DFT results

r2SCAN predicts that the (1-10) surface of BaLaMgWO5N (P1) has a surface energy σ of 1.2 J/m². r2SCAN gives a (0001) slab of V₂TaC₂ (R3̄m, no. 166) a surface energy σ of 2.3 J/m². r2SCAN gives a (001) slab of lithium indium oxide (I4₁/amd, no. 141) a surface energy σ of 0.9 J/m². r2SCAN+rVV10 predicts that the (111) surface of Cs12(HF)(SH)6(SeH)4Te (Pm) has a surface energy σ of 0.3 J/m². r2SCAN predicts that a (110) slab of Ir₂RhO₆ (P4₂/mnm, no. 136) has a surface energy σ of 1.7 J/m². r2SCAN gives a (001) slab of ThAl₂SrO₆ (P4/mmm, no. 123) a surface energy σ of 1.4 J/m². r2SCAN predicts that a (001) slab of HfCuKSe₃ (Cmcm, no. 63) has a surface energy σ of 0.4 J/m². r2SCAN+rVV10 gives a (132) slab of ordered Sn₀.₂Ge₀.₈ (I4₁/a, no. 88) a surface energy σ of 1.2 J/m². r2SCAN+rVV10 gives a (010) slab of SnMg₂GeP₄ (Pc, no. 7) a surface energy σ of 0.8 J/m². r2SCAN predicts that the (331) surface of Ca2Sb2O7 (Fd-3m) (remark: may be polar) has a surface energy σ of 1.7 J/m². r2SCAN gives a (112̄2) slab of Cr₅Mn₂SbO₁₂ (P3̄m1, no. 164) (remark: may be polar) a surface energy σ of 1.7 J/m². r2SCAN gives a (102) slab of Zr₂HfO₆ (P4₂/nmc, no. 137) a surface energy σ of 1.4 J/m². r2SCAN+rVV10 gives a (134̄1) slab of Sc₆AuLiI₁₂ (R3̄, no. 148) a surface energy σ of 0.3 J/m². r2SCAN gives the (41-50) surface of Ta3Au (R-3m) a surface energy σ of 2.5 J/m². r2SCAN predicts that the (001) surface of TaNbN2 (Imm2) has a surface energy σ of 3.0 J/m². r2SCAN gives a (101̄0) slab of Ga₂Ta₂C (P6₃/mmc, no. 194) a surface energy σ of 1.7 J/m².